Simulation summary

Zr3ZnN (Pm-3m, cubic) was studied in MS1, where its computed Eg equals 0.00 eV. Within vdW-DF3-opt2, Ba2MgP2 (Cmc2_1, orthorhombic) is found to have a volume of 30.1 Å³ per atom. Within optB88-vdW, NaLi3Be2S4 (Cm, monoclinic) is found to have a hole effective mass mh* harmonically averaged over directions of 0.999 m0. NbInGa (Cmcm, orthorhombic) was studied in DFT-PBEsol, where its DOS within ~0.2 eV of EF equals 0.357 states/eV per atom, its polycrystalline shear modulus in the Voigt-Reuss-Hill approximation equals 75.35 GPa, its VRH Young's modulus equals 188.7 GPa, its VRH Poisson's ratio equals 0.252, its longitudinal sound speed in the polycrystalline material equals 5.160 km s⁻¹ and its polycrystalline shear wave velocity equals 2.971 km s⁻¹. NbSi5C6 (P3m1, trigonal) was studied in DFT-HSE06, where its computed Eg equals 0.00 eV. Lu2N (R-3m) (on the lattice of Y2N) was studied in r2SCAN+D3(BJ), where its computed Eg equals 0.00 eV. Within DFT-r2SCAN, wurtzite zinc oxide (P6_3mc, hexagonal) (-1% uniaxial strain along [1-100]) is found to have a total energy per atom referenced to zero strain of 0.435 meV/atom and a uniaxial stress σ (positive in tension) of -1.170 GPa. SnZnS2 (P63mc) was studied in rVV10, where its incompressibility equals 40 GPa.